DFT results

Calculations on the reaction O-Al(NMe2)2* + NH3 → O-Al(NH2)(NMe2)* + HNMe2 (co-reactant's ligand exchange; following O-H* + Al(NMe2)3 → O-Al(NMe2)2* + HNMe2; the grafted Al is bonded to one O and one OH of the surface) on α-cristobalite SiO2(101) with 4.9 single silanols per nm² (1.63 nm² cell) with RPBE//r2SCAN+rVV10 (remark: r2SCAN+rVV10 missed its lab check on barriers; a higher saddle may lie on the way; the path ends above the lowest product, and the step's own rise may be far lower; the saddle covers only a later part of the step) yield an overall ΔE‡ including the desorption step (greatest rise from any state to any that follows it) of 1.22 eV.